DFT results

Task: estimate the r2SCAN on HSE06 geometries result for a W interstitial (W_i) in zinc-blende GaAs in F-43m (charge +3, spin 3/2, about Td symmetry, nucleus: As with 4 Ga at 2.37 to 2.47 Å, 5.06 Å from the atom with the most spin, mean of 4 alike) (remark: the isotropic part lacks core polarization; in a test radical the isotropic part was over 25% off the all-electron value).
Answer: ⁷⁵As isotropic hfcc 9.49 MHz and ⁷⁵As anisotropic HFCC (A∥ − A_iso)/2 2.40 MHz